PBE+U gives MnCu2Hf2F14 (manganese copper hafnium fluoride) (P1) a highest spin magnetic moment among all atomic sites of 4.630 μB.

PBE predicts that Mo2CrAs (molybdenum chromium arsenide) (I222) has a highest spin magnetic moment among all atomic sites of 1.480 μB.

r2SCAN gives Na2Cr2B2O7 (P2_1/m) a highest spin magnetic moment among all atomic sites of 2.890 μB.

optB88-vdW gives ordered MnTe0.5Se0.5 (P3m1) (in the ferromagnetic phase) a highest spin magnetic moment among all atomic sites of 4.741 μB.

PBE+U predicts that Li3Cr3NiO8 (lithium chromium nickel oxide) (R-3m) has a highest spin magnetic moment among all atomic sites of 2.920 μB.

PBEsol gives MnAl2TiO6 (manganese aluminum titanium oxide) (R3) (with the lattice vectors of MnNi2TiO6) a highest spin magnetic moment among all atomic sites of 4.311 μB.

PBE+U gives V2Ni3P2O14 (P-1) a highest spin magnetic moment among all atomic sites of 1.730 μB.

HSE06 gives ordered CsNiCl1.5I1.5 (Cm) a highest spin magnetic moment among all atomic sites of 1.599 μB.